First-principles data

r2SCAN gives the (20-21) surface of Fe3GaGe2 in P6/mmm a work function of 4.5 eV.